DFT results

When the reaction Rh(cod)Cp(g) + 1/2 CH3CH(CH3)OH(g) → Rh(s) + cod(g) + CpH(g) + 1/2 CH3C(CH3)O(g) (cod: 1,5-cyclooctadiene) is calculated with RPBE//rev-vdW-DF2 (remark: this method missed its lab check, putting depositions too far uphill), the electronic energy of reaction is 0.25 eV, the thermodynamic driving force as ΔG of reaction at 200 °C, each gas at 1 bar is -0.77 eV, the thermodynamic driving force as ΔG of reaction at 300 °C, each gas at 1 bar is -0.97 eV and the thermodynamic driving force as ΔG of reaction at 400 °C, each gas at 1 bar is -1.17 eV.
When the reaction MoO2Br2(g) + 1/2 chd(g) → Mo(s) + 1/3 C6H6(g) + CO2(g) + 2 HBr(g) (chd: 1,3-cyclohexadiene) is calculated with rev-vdW-DF2 (remark: this method missed its lab check, putting depositions too far uphill), the electronic energy of reaction is 1.46 eV, the thermodynamic driving force as ΔG of reaction at 200 °C, each gas at 1 bar is 0.19 eV, the thermodynamic driving force as ΔG of reaction at 300 °C, each gas at 1 bar is -0.04 eV and the thermodynamic driving force as ΔG of reaction at 400 °C, each gas at 1 bar is -0.26 eV.
When the reaction Ir(acac)(CO)2(g) + 3 NH3(g) → Ir(s) + 3 HCN(g) + 4 CO(g) + 13/2 H2(g) (acac: acetylacetonate) is calculated with optB88-vdW//rev-vdW-DF2 (remark: this method missed its lab check, putting depositions too far uphill), the electronic energy of reaction is 10.50 eV, the thermodynamic driving force as ΔG of reaction at 200 °C, each gas at 1 bar is 2.53 eV, the thermodynamic driving force as ΔG of reaction at 300 °C, each gas at 1 bar is 1.23 eV and the thermodynamic driving force as ΔG of reaction at 400 °C, each gas at 1 bar is -0.08 eV.
We ran RPBE//rev-vdW-DF2 on the reaction Ru(acac)3(g) + 57/2 O3(g) → Ru(s) + 9 CO2(g) + 6 CO(g) + 57/2 O2(g) + 21/2 H2O(g) (acac: acetylacetonate) (remark: this method missed its lab check, putting depositions too far uphill) and found that its electronic energy of reaction is -94.95 eV, its thermodynamic driving force as ΔG of reaction at 200 °C, each gas at 1 bar is -112.41 eV, its thermodynamic driving force as ΔG of reaction at 300 °C, each gas at 1 bar is -116.03 eV and its thermodynamic driving force as ΔG of reaction at 400 °C, each gas at 1 bar is -119.57 eV.
When the reaction TiCpCl3(g) + 2 SiCl4(g) + 8 H2(g) → TiSi2(s) + 5/2 C2H4(g) + 11 HCl(g) is calculated with r2SCAN+rVV10//rev-vdW-DF2 (remark: this method missed its lab check, putting depositions too far uphill), the electronic energy of reaction is 9.58 eV, the thermodynamic driving force as ΔG of reaction at 200 °C, each gas at 1 bar is 7.55 eV, the thermodynamic driving force as ΔG of reaction at 300 °C, each gas at 1 bar is 7.06 eV and the thermodynamic driving force as ΔG of reaction at 400 °C, each gas at 1 bar is 6.59 eV.